Calculated properties

According to r2SCAN shifted to the HSE06 gap, Na2Al2SiS6 (space group Cc) has a refractive index along the b axis at 589 nm of 2.04, a refractive index at 589 nm normal to the bc plane of 2.07 and a c-axis refractive index at 589 nm of 2.08.
At the HSE06 level, CuZnFe4O8 (space group R3m) shows a theoretical minimum direct band gap of 2.06 eV.
At the r2SCAN+rVV10 level, C15H12CdN4O4 (space group P-1) shows a mean atomic volume of 10 Å³/atom.
At the r²SCAN level, Ca2Cu5Si3 (space group Ibam) shows a R(450 nm) of 44 %, a R(550 nm) of 64 %, a R(633 nm) of 68 % and a R(650 nm) of 68 %.